Computed values

IrRu₂Ti₃ (I4/mmm), -1.2% (001) biaxial strain | PBEsol+DMFT | calculated energy band gap 0.00 eV
InPt₆Pd₂ (Imm2) | SevenNet-l3i5 (machine-learned potential) | average volume per atom 16.0 Å³/atom
CuNaSe (Cmme), +2% (001) biaxial strain | r²SCAN (remark: doubtful: it relaxed to a cell whose proportions differ from the given one's by over 8%) | strong-absorption onset (α = 10 μm⁻¹) 3.223 eV | reflectance at 589 nm 17.23 % | refractive index at 589 nm 2.419 | extinction coefficient at 589 nm 0.000 | refractive index at 193 nm 1.513 | extinction coefficient at 193 nm 1.448
GeSi5 (C222), +3% biaxial strain in the (001) plane, other dimensions held | GW (G₀W₀@HSE06) | calculated energy band gap 0.98 eV
Al₂₃Ta₄ (P6₃/mmc), constrained to the V₄Al₂₃ lattice | HSE | calculated energy band gap 0.00 eV
Mo₂Sc₂BC₂ (P1) | SevenNet-0 (machine-learned potential) | formation energy from the elements -0.42 eV/atom
Ag8Al3Ga3 (Pm), Pm order with 29% unlike pairs | r²SCAN | average volume per atom 16.8 Å³/atom
AgPd₇ (Fm3̄m) | PET-OMAD-S (machine-learned potential) | K0 186 GPa
C₁₂H₄N₂Te₂ (P1̄) | rVV10 | K0 13 GPa
SnCo₂Ni₅ (I4/mmm) | DFT-LDA (remark: doubtful: it includes the strain energy of another functional's geometry) | formation energy from the elements -0.06 eV/atom
SiBr₃ (R3̄) | r²SCANh | calculated energy band gap 5.36 eV
CaBa₃Se₄ (P4/mmm) | TASK | calculated lowest direct bandgap 3.317 eV
Pt₂RuTiSi₅ (P3m1), -0.75% uniaxial strain parallel to [0001] | MACE-MPA-0 (machine-learned potential) | elastic strain energy 0.405 meV atom⁻¹ | uniaxial tensile stress (negative in compression) -1.056 GPa
Ga₂Te₃ (Fddd) | GGA-PBEsol | formation energy from the elements -0.14 eV/atom; vs lab value: Ga2Te3 (α, F-43m): formation enthalpy -239 kJ/mol
WGaScO₆ (P3̄1c) | HSE (remark: doubtful: it includes the strain energy of another functional's geometry) | formation energy from the elements -2.49 eV/atom
Ni₈N (Fm3̄m), +1% uniaxial strain parallel to [001] | LAK | calculated energy band gap 0.00 eV
In₂ZnAg (R3̄m), -1.2% (0001) biaxial strain | r²SCAN | lattice strain perpendicular to the (0001) planes 0.979 %
stillwellite-type PbBPO₅, -1.2% (101̄0) biaxial strain | r²SCAN | strong-absorption onset (α = 10 μm⁻¹) 5.560 eV | reflectance at 589 nm 9.443 % | refractive index at 589 nm 1.887 | extinction coefficient at 589 nm 0.000 | refractive index at 193 nm 2.395 | extinction coefficient at 193 nm 0.498
Ga₄In₃Sb₃As₄ (R3m) | r²SCAN | formation energy from the elements -0.30 eV/atom
AgLuO₂ (P6₃/mmc) | GGA-PBEsol | calculated lowest direct bandgap 2.357 eV
WCu8 (I4/mmm) | PET-OMat-S (machine-learned potential) | formation energy from the elements 0.22 eV/atom
GaPd₅Zr (P4/mmm), uniaxial [001] strain of +2%, laterally clamped | HISS | calculated energy band gap 0.00 eV
Ga₂Co₂Ge (P3̄m1) | PBEsol+DMFT | largest long-lived d-shell local moment in the paramagnetic state 0.148 Bohr magnetons | largest unscreened (instantaneous) d-shell local moment 1.363 Bohr magnetons | quasiparticle mass renormalisation 1.342
Te₂Se (P6₃mc), -1.5% uniaxial strain parallel to [0001] | r²SCAN+D3(BJ) | average volume per atom 30.0 Å³/atom